| Compound | Symmetry | System | Functional | Electron effective mass [m_e] |
|---|---|---|---|---|
| CsScMo2O8 (cesium scandium molybdate) | #164 | uniaxially strained by +1% along [1-100], zero transverse strain | PBE | 1.18 |
| Pb2ZrSnO6 | #160 | - | LDA | 0.34 |
| SrCaTi2O6 | P4mm | +3.6% biaxial strain in the (001) plane | r²SCAN | 0.65 |
| SnZnO2 | #129 | - | rev-vdW-DF2 | 0.37 |